When rhombohedral NaBO2 in #167 is calculated with GGA-PBEsol, the ion-clamped dielectric constant is 2.50, the lowest optical phonon frequency ω_opt(Γ) is 52 cm^-1, the top of the phonon spectrum at Γ with the LO–TO correction applied is 1547 cm^-1 and the dielectric factor 1/ε∞ − 1/ε0 in the Fröhlich coupling is 0.270.
When K8Li5Be7AlF30 in Pmm2 is calculated with r2SCAN meta-GGA, the ion-clamped dielectric constant is 1.69.
When Mn7CuSi13 in Cc is calculated with r2SCAN meta-GGA, the ion-clamped dielectric constant is 25.92, the lowest optical phonon frequency ω_opt(Γ) is 89 cm^-1 and the top of the phonon spectrum at Γ with the LO–TO correction applied is 570 cm^-1.
We ran r2SCAN meta-GGA on BaSrZr2O6 in Pmc21 and found that its ion-clamped dielectric constant is 4.37, its lowest optical phonon frequency ω_opt(Γ) is 54 cm^-1, its top of the phonon spectrum at Γ with the LO–TO correction applied is 796 cm^-1 and its mean wavenumber of the polar vibrational modes is 125 cm^-1.